First-principles data

We ran PET-OMat-S (machine-learned potential) on an Au6CuAl2(001) slab in Fmmm (18.6 Å film) and found that its surface energy per unit area is 0.89 J/m^2.
We ran HSE12+SOC on P substituting for N (site 1 of 2) in BaCuN in P-1 (1 in 12) and found that its calculated largest spacing between adjacent energy levels near the Fermi level is 1.007 eV and its calculated occupied-unoccupied gap is 1.007 eV.
When the Se_S defect (site 3 of 4) in TiSn3S8 in P-3m1 (1 in 24) is calculated with r²SCAN+D3(BJ), the lattice parameter a is 3.610 angstrom, the length of lattice vector c is 23.59 angstrom, the ⟨d⟩ from the doped site to its 3 NNs is 2.663 angstrom and the atomic volume change ΔΩ/Ω0 is 0.669 %.
We ran r²SCAN+D3(BJ) on the H_N defect (next to 5 Sc and 1 Ti) in Sc3TiN4 in Cmmm (1 in 16) and found that its near-Fermi-level density of states (DOS, window half-width ≈ 0.4 eV) is 0.234 states/eV per atom.